Zn4In4PO9 (space group R3m, #160), middle dopant–dopant configuration by PBEsol (remark: doubtful) => calculated occupied-unoccupied gap 0.000 eV
MgGa5AlN2P5 (space group P1), middle pair by r2SCAN => calculated occupied-unoccupied gap 0.000 eV